Calculated properties

| Crystal | Space group | System | Functional | Result | experimental value |
|---|---|---|---|---|---|
| Cs2TiS3 | Cmcm | (201) surface | r²SCAN+rVV10 | surface energy per unit area 0.30 J/m^2 | - |
| Sc6SbS4 | No. 63 | - | r²SCAN+rVV10 | ρ 4.09 g/cc; E_compound − E_competing phases 21 meV per atom; cohesive energy 5.47 eV per atom; density of states at the Fermi level 0.67 per eV per atom | - |
| pyrochlore praseodymium zirconate | - | - | a fit to the RPA's screening (on r²SCAN's bands) | range-separation parameter 1.39 Å⁻¹ | - |
| zinc-blende chromium arsenide | - | - | r2SCAN meta-GGA | ρ 4.69 g/cc; cohesive energy 3.18 eV per atom; density of states at the Fermi level 0.383 per eV per atom | CrAs (B31 (MnP type), Pnma): density = 6.81 g/cm³ |